First-principles data

TiSb3P in #6 by r²SCAN (remark: doubtful: the cell and its end members may not have kept one structure) -> energy of mixing ΔE_mix (reference states: TiP4 and TiSb4, both in space group Cmmm) 39.42 meV/atom
TiSbP3 in Pm by r²SCAN (remark: doubtful: the cell and its end members may not have kept one structure) -> energy of mixing ΔE_mix (reference states: TiP4 and TiSb4, both in space group Cmmm) 59.69 meV/atom